Simulation summary

Calculations on AgCdInSe3 in Cm with r2SCAN+rVV10 yield a bulk modulus of 53 GPa.

With DFT-r2SCAN, we obtain for Ra4TiO6 in R-3c a bulk modulus of 74 GPa.